DFT results

- densified glassy SiO2, reaction Si-O + H2 → Si-H + H-O of one molecule with one Si-O bond, product of attack on a representative 1.62 Å Si–O bond, attacked Si initially coordinated by 4 O, leaving O by 2 Si at 137° to that bond: r2SCAN+rVV10 (remark: the glass is a bond-switching model) Bader charge of the attacked Si 3.13 e, Bader charge of the leaving O -1.45 e, Bader charge of the molecule's attacking H -0.65 e, Bader charge of the transferred H 0.64 e
- wurtzite AlN (P63mc), H_i-Sc_Al, spin state with total moment 1 μB for defect charge 0 and 0 μB for defect charge -1: HISS + one-dimensional multiphonon theory with HSE06 coupling (remark: one charge is never the lowest (negative U); other routes probably dominate; such values missed their lab check badly, and real capture can be far faster) direct multiphonon capture cross-section at 300 K (hole capture at charge -1) 2.8e-18 cm²